| Formula | Symmetry | System | Theory | Remark | Energy of substitution [eV] |
|---|---|---|---|---|---|
| tetragonal zircon bismuth vanadate | - | Ti$_{\mathrm{V}}$, 1 in 6 | HSE06 | doubtful: it includes the strain energy of another functional's geometry | 1.26 |
| brannerite UTi$_{2}$O$_{6}$ | - | Bi$_{\mathrm{Ti}}$, 1 in 8 | PBEsol | - | 5.87 |
| In3N2P | P1 | Si substituting for N (site 2 of 4), 1 in 16 | HSE06 | doubtful | 1.28 |
| LaPtSn$_{2}$ | No. 11 | K$_{\mathrm{La}}$ (15-fold site), 1 in 8 | AM05 | doubtful: it includes the strain energy of another functional's geometry | 2.36 |
| La$_{2}$MoO$_{6}$ | No. 142 | Co$_{\mathrm{Mo}}$, 1 in 4 | r2SCAN | - | 7.95 |
| Ag$_{5}$In | No. 189 | Ga$_{\mathrm{In}}$, 1 in 6 | PBEsol | - | 0.14 |
| Ta$_{4}$AlGe | No. 124 | Nb$_{\mathrm{Ta}}$, 1 in 16 | PET-MAD-S 1.6 (machine-learned potential) | - | -0.08 |
| SrCa$_{2}$Ga$_{2}$ | No. 127 | K$_{\mathrm{Sr}}$, 1 in 6 | r2SCAN | - | 0.79 |
| Y$_{5}$SnS$_{4}$ | No. 87 | Se$_{\mathrm{S}}$, 1 in 12 | r2SCAN | - | 0.43 |
| ZrTa$_{2}$NbN$_{4}$ | No. 99 | Sn$_{\mathrm{Zr}}$, 1 in 4 | HSE06 | doubtful: the cell isn't fully relaxed | 6.87 |
| Ca$_{2}$RuZn$_{3}$ | No. 166 | Sr$_{\mathrm{Ca}}$, 1 in 8 | BEEF-vdW | - | 0.42 |
| wolframite-type magnesium tungstate | - | Re$_{\mathrm{Mg}}$, 1 in 4 | r²SCAN+rVV10 | - | 6.71 |